First-principles data

| Formula | Case | Method | Remark | Result |
|---|---|---|---|---|
| gaseous BH(iPr)2 | name: diisopropylborane | binary-encounter-Bethe (BEB) theory on G0W0 levels//ωB97X-D3(BJ) | this method missed its lab check | maximum total EI cross section 20.4 Å² |
| gaseous SiCl2Br2 | name: dibromodichlorosilane | binary-encounter-Bethe (BEB) theory on Hartree-Fock orbitals with an ωB97M-V threshold | this method missed its lab check | maximum total EI cross section 15.7 Å² |
| gaseous ScH(tBu)2 | name: bis(tert-butyl)hydridoscandium | binary-encounter-Bethe (BEB) theory on G0W0 levels//ωB97X-D3(BJ) | not checked against measurements | maximum total EI cross section 29.4 Å²; position of the maximum in the electron ionisation cross-section 70 eV |
| gaseous CFI3 | name: fluorotriiodomethane | binary-encounter-Bethe (BEB) theory on Hartree-Fock orbitals with an ωB97M-V threshold | this method missed its lab check | maximum total EI cross section 17.1 Å² |
| gaseous La(OH)(OiPr)2 | name: hydroxodiisopropoxolanthanum | binary-encounter-Bethe (BEB) theory on Hartree-Fock orbitals with an ωB97M-V threshold | not checked against measurements | maximum total EI cross section 26.9 Å²; position of the maximum in the electron ionisation cross-section 79 eV |
| gaseous Ni(PH3) | name: (phosphine)nickel | binary-encounter-Bethe (BEB) theory on Hartree-Fock orbitals with an ωB97M-V threshold | not checked against measurements; its ionization threshold is unsure | maximum total EI cross section 9.86 Å² |
| gaseous Zn(OMe)2 | name: dimethoxozinc | binary-encounter-Bethe (BEB) theory on Hartree-Fock orbitals with an ωB97M-V threshold | this method missed its lab check | maximum total EI cross section 11.5 Å² |
| gaseous CHClI | name: chloroiodomethyl radical | binary-encounter-Bethe (BEB) theory on G0W0 levels//ωB97X-D3(BJ) | this method missed its lab check | maximum total EI cross section 11.2 Å² |
| gaseous CuHF | name: fluorohydridocopper | binary-encounter-Bethe (BEB) theory on Hartree-Fock orbitals with an ωB97M-V threshold | not checked against measurements | maximum total EI cross section 4.67 Å² |
| gaseous PFCl | name: chlorofluorophosphorus | binary-encounter-Bethe (BEB) theory on Hartree-Fock orbitals with an ωB97M-V threshold | this method missed its lab check | maximum total EI cross section 6.93 Å² |
| gaseous CH2(SiH3)2 | name: 1,3-disilapropane | binary-encounter-Bethe (BEB) theory on G0W0 levels//ωB97X-D3(BJ) | this method missed its lab check | maximum total EI cross section 11.9 Å² |
| gaseous GeBr2 | name: dibromogermylene | binary-encounter-Bethe (BEB) theory on G0W0 levels//ωB97X-D3(BJ) | this method missed its lab check | maximum total EI cross section 12.6 Å² |
| gaseous WSF2 | name: difluorosulfidotungsten | binary-encounter-Bethe (BEB) theory on G0W0 levels//ωB97X-D3(BJ) | not checked against measurements | maximum total EI cross section 10.9 Å²; position of the maximum in the electron ionisation cross-section 78 eV |
| gaseous LaI2(OH) | name: hydroxodiiodolanthanum | binary-encounter-Bethe (BEB) theory on G0W0 levels//ωB97X-D3(BJ) | not checked against measurements | maximum total EI cross section 19.3 Å²; position of the maximum in the electron ionisation cross-section 57 eV |
| gaseous CrO2F2 | name: difluorodioxochromium | binary-encounter-Bethe (BEB) theory on G0W0 levels//ωB97X-D3(BJ) | not checked against measurements | maximum total EI cross section 8.21 Å²; position of the maximum in the electron ionisation cross-section 114 eV |
| gaseous CH2FCF2 | name: 1,1,2-trifluoroethyl radical | binary-encounter-Bethe (BEB) theory on G0W0 levels//ωB97X-D3(BJ) | this method missed its lab check | maximum total EI cross section 7.57 Å² |
| gaseous ZnS | name: zinc monosulfide | binary-encounter-Bethe (BEB) theory on Hartree-Fock orbitals with an ωB97M-V threshold | this method missed its lab check | maximum total EI cross section 8.22 Å² |
| gaseous SiH(NMe2) | name: (dimethylamido)hydridosilicon | binary-encounter-Bethe (BEB) theory on G0W0 levels//ωB97X-D3(BJ) | this method missed its lab check | maximum total EI cross section 12.6 Å² |
| gaseous Co(tBu-dad) | name: (1,4-di-tert-butyl-1,4-diazabutadiene)cobalt | binary-encounter-Bethe (BEB) theory on G0W0 levels//ωB97X-D3(BJ) | not checked against measurements; a ground state's spin is unsure | maximum total EI cross section 39.2 Å²; position of the maximum in the electron ionisation cross-section 76 eV |
| gaseous CHFI2 | name: fluorodiiodomethane | binary-encounter-Bethe (BEB) theory on Hartree-Fock orbitals with an ωB97M-V threshold | this method missed its lab check | maximum total EI cross section 12.7 Å² |
| gaseous SeHBr | name: bromohydridoselenium | binary-encounter-Bethe (BEB) theory on G0W0 levels//ωB97X-D3(BJ) | this method missed its lab check | maximum total EI cross section 9.23 Å² |
| gaseous Si(NH2)(OMe)2 | name: amidodimethoxosilicon | binary-encounter-Bethe (BEB) theory on G0W0 levels//ωB97X-D3(BJ) | this method missed its lab check | maximum total EI cross section 15.5 Å² |
| gaseous SiH3(OCH2CF3) | name: (2,2,2-trifluoroethoxy)silane | binary-encounter-Bethe (BEB) theory on G0W0 levels//ωB97X-D3(BJ) | this method missed its lab check | maximum total EI cross section 12.7 Å² |